Calculations on K3ClBr2 [P-3m1, #164] (at 0.5 GPa) with PBEsol yield a volume of 33 Å³ per atom.
With r2SCAN, we obtain for Ru3Pt2Ni [P4/mmm, #123] (-0.75% biaxial strain in the (100) plane) a density of states within about 0.2 eV of the Fermi level of 1.173 states/eV per atom, an energy relative to the unstrained cell of 2.441 meV/atom and a mean in-plane stress, positive in tension of -3.913 GPa.
With PBEsol+D3, we obtain for ZnBeSi2As4 [I-4, #82] a calculated smallest direct gap of 0.995 eV.
Calculations on Mg2NiO3 [Immm, #71] (-1.5% uniaxial strain along [100]) with r2SCAN+SOC yield a largest spin moment on one atom of 1.614 μB and a largest orbital moment on one atom, in size of 0.077 μB.